Computed values

The band of the rock of CH3 bonded to C (the lower in wavenumber of 2 such; one mode per cell) at the reacting site after the step O-H* + Hf(MeCp)2Me(OMe) → O-Hf(MeCp)Me(OMe)* + MeCpH on OH-terminated α-cristobalite SiO2(101) with 4.9 single Si-OH groups per nm² (supercell cross-section 1.6 nm²) was studied in r2SCAN+rVV10 (remark: the product may have lower forms), where its proportion of the band due to the named motion equals 66 %.

The band of the wag of CH2 bonded to C and Ru (mixed with the bend of CH bonded to two C and Pt; one mode per cell) at the reacting site after the step Pt(MeCp)Me3 → C9H15Pt* + H* (Pt(MeCp)Me3 dissociates at a C-H bond of the ring's methyl) on Ru(0001), with a quarter layer of O in hcp hollows (2×2) (1.0 nm² cell) was studied in r2SCAN+rVV10 (remark: the product may have lower forms), where its proportion of the band due to the named motion equals 57 %.